Computed values

Sr2ZrTiO6 (C2/m), -0.8% biaxial strain in the (001) plane
functional: DFT-PBEsol
ε_s: 69.4